Simulation summary

## one Y atom on a free-standing 1H-WS2 sheet with an O impurity on one S site of the upper surface
r2SCAN+rVV10 results
remark: not checked against measurements
barrier to pass through the sheet from where it lands (from above): 6.16 eV
barrier to pass through the sheet from where it lands (from below): 4.91 eV

## single Na adatom on suspended single-layer 1H-MoS2 containing one S vacancy in its upper face, at 6% biaxial tension
r2SCAN+rVV10 results
remark: not checked against measurements
barrier to pass through the sheet from where it lands (from above): 3.40 eV
barrier to pass through the sheet from where it lands (from below): 3.45 eV

## one Cd atom on a free-standing 1H-MoSe2 sheet with an O impurity on one Se site of the upper surface
rev-vdW-DF2 on r2SCAN+rVV10 geometries results
remark: not checked against measurements
barrier to pass through the sheet from where it lands (from above): 5.26 eV
barrier to pass through the sheet from where it lands (from below): 5.08 eV

## one B atom on free-standing monolayer h-BN with a four-atom hole (one B and its three neighbours)
r2SCAN+rVV10 results
remark: r2SCAN+rVV10 missed the one such barrier measured; bonds of the sheet break open; only between two bound sites, not for getting free; leaving the opening costs more; changing places with one of the sheet's atoms may be far easier
barrier to pass through the sheet from where it lands: 0.34 eV

## one Si atom on free-standing pristine monolayer 1H-WSe2
r2SCAN+rVV10 results
remark: r2SCAN+rVV10 missed the one such barrier measured; bonds of the sheet break open; new bonds form within the sheet; a trap on the path costs more to leave; the atom probably desorbs more easily than it passes; assumes that the spin changes freely
barrier to pass through the sheet from where it lands: 1.49 eV

## one O atom on free-standing graphene with a four-atom hole (one C and its three neighbours) whose 6 rim atoms each carry one H
RPBE-D3(0) on r2SCAN+rVV10 geometries results
remark: r2SCAN+rVV10 missed the one such barrier measured; only between two bound sites, not for getting free; partly strain, at r2SCAN+rVV10's lattice constant
barrier to pass through the sheet from where it lands: 2.70 eV

## one V atom on free-standing monolayer GaSe with one Se vacancy in the upper face
r2SCAN+rVV10 results
remark: not checked against measurements; a trap on the path costs more to leave; from below, a trap on the path costs more to leave; assumes that the spin changes freely; leaving the opening costs more
barrier to pass through the sheet from where it lands (from above): 1.68 eV
barrier to pass through the sheet from where it lands (from below): 0.72 eV

## one O atom on free-standing monolayer h-BN with a single B vacancy whose 3 rim atoms are replaced by O
HSE06-D3(BJ) on r2SCAN+rVV10 geometries results
remark: r2SCAN+rVV10 missed the one such barrier measured; bonds of the sheet break open; changing places with one of the sheet's atoms may be far easier; partly strain, at r2SCAN+rVV10's lattice constant
barrier to pass through the sheet from where it lands: 1.19 eV
energy relative to the free atom (at the transition state for passing through): -0.36 eV
energy relative to ½ O2 (at the transition state for passing through): 2.32 eV
energy relative to an adatom on the pristine sheet (at the transition state for passing through): 1.03 eV

## one chromium atom on an unsupported 1H-MoSe2 monolayer with two neighbouring columns of selenium removed
r2SCAN+rVV10 results
remark: not checked against measurements; assumes that the spin changes freely; leaving the opening costs more
barrier to pass through the sheet from where it lands: 0.24 eV
barrier to pass through the sheet from its deepest site: 0.34 eV

## single S atom on free-standing 1H-WSe2 (monolayer), two Se vacancies, one per face, at the shortest possible distance
HSE06-D3(BJ) on r2SCAN+rVV10 geometries results
remark: r2SCAN+rVV10 missed the one such barrier measured; bonds of the sheet break open; only between two bound sites, not for getting free; assumes that the spin changes freely; leaving the opening costs more; partly strain, at r2SCAN+rVV10's lattice constant
barrier to pass through the sheet from where it lands: 1.98 eV

## one Br atom on free-standing monolayer 1H-MoS2 with one S vacancy in the upper face
r2SCAN+rVV10 results
remark: r2SCAN+rVV10 missed the one such barrier measured; bonds of the sheet break open; the atom probably desorbs more easily than it passes
barrier to pass through the sheet from where it lands (from above): 8.19 eV
barrier to pass through the sheet from where it lands (from below): 6.29 eV

## one Sr adatom on free-standing monolayer 1H-MoS2 with one Mo replaced by Re
HSE06+rVV10 on r2SCAN+rVV10 geometries results
remark: not checked against measurements
barrier to pass through the sheet from where it lands: 7.32 eV

## one niobium atom on an unsupported 1H-MoTe2 monolayer with a pair of tellurium vacancies stacked directly above one another in the two faces
RPBE on r2SCAN+rVV10 geometries results
remark: not checked against measurements; leaving the opening costs more
barrier to pass through the sheet from where it lands: 0.90 eV

## one S atom on free-standing monolayer 1H-WS2 with one S vacancy in the upper face
HSE06-D3(BJ) on r2SCAN+rVV10 geometries results
remark: r2SCAN+rVV10 missed the one such barrier measured; bonds of the sheet break open; the guest pulls one of the sheet's atoms from its place; the atom probably desorbs more easily than it passes; changing places with one of the sheet's atoms may be far easier; partly strain, at r2SCAN+rVV10's lattice constant
barrier to pass through the sheet from where it lands (from above): 7.70 eV
barrier to pass through the sheet from where it lands (from below): 3.15 eV

## one Pb atom on a free-standing 1H-MoTe2 sheet with an O impurity on one Te site of the upper surface
RPBE on r2SCAN+rVV10 geometries results
remark: not checked against measurements; the saddle is unconfirmed; assumes that the spin changes freely
barrier to pass through the sheet from where it lands (from above): 2.36 eV
barrier to pass through the sheet from where it lands (from below): 2.47 eV

## single Br atom with free-standing divacancy-containing graphene
RPBE-D3(0) on r2SCAN+rVV10 geometries results
remark: r2SCAN+rVV10 missed the one such barrier measured; bonds of the sheet break open; the atom probably desorbs more easily than it passes; partly strain, at r2SCAN+rVV10's lattice constant
barrier to pass through the sheet from where it lands: 2.71 eV

## one F atom on free-standing graphene with a Stone-Wales defect
RPBE-D3(0) on r2SCAN+rVV10 geometries results
remark: r2SCAN+rVV10 missed the one such barrier measured; bonds of the sheet break open; the atom probably desorbs more easily than it passes; partly strain, at r2SCAN+rVV10's lattice constant
barrier to pass through the sheet from where it lands: 5.85 eV

## one zirconium atom on an unsupported 1H-WS2 monolayer with two neighbouring columns of sulfur removed
r2SCAN+rVV10 results
remark: not checked against measurements; a trap on the path costs more to leave; leaving the opening costs more
barrier to pass through the sheet from where it lands: 3.36 eV

## lone tantalum (Ta) atom on free-standing pristine monolayer 1H-MoS2, lattice stretched 4% in both in-plane directions
RPBE on r2SCAN+rVV10 geometries results
remark: not checked against measurements; a trap on the path costs more to leave; the highest hop lies on one face, not in the crossing; assumes that the spin changes freely
barrier to pass through the sheet from where it lands: 1.03 eV

## single Re atom on unsupported 1H-phase MoTe2 monolayer with one Mo atom removed
r2SCAN+rVV10 results
remark: not checked against measurements; a trap on the path costs more to leave; leaving the opening costs more
barrier to pass through the sheet from where it lands: 0.45 eV

## Sc adatom on free-standing single-layer hexagonal BN with a four-atom vacancy (one N plus its three nearest neighbours) and 6 O-substituted rim atoms
rev-vdW-DF2 on r2SCAN+rVV10 geometries results
remark: not checked against measurements; leaving the opening costs more
barrier to pass through the sheet from where it lands: 0.15 eV

## one gallium atom on an unsupported 1H-WS2 monolayer with two neighbouring columns of sulfur removed
RPBE on r2SCAN+rVV10 geometries results
remark: not checked against measurements
barrier to pass through the sheet from where it lands: 2.53 eV

## one Au adatom on 6% biaxially tensile-strained free-standing monolayer 1H-MoS2 with two S vacancies, one on each face, as near as they can be
HSE06+rVV10 on r2SCAN+rVV10 geometries results
remark: not checked against measurements; leaving the opening costs more; this method shows no barrier at that structure
barrier to pass through the sheet from where it lands: -0.04 eV

## one Ta atom on free-standing pristine monolayer h-BN, at 4% biaxial tension
RPBE on r2SCAN+rVV10 geometries results
remark: not checked against measurements; assumes that the spin changes freely
barrier to pass through the sheet from where it lands: 2.94 eV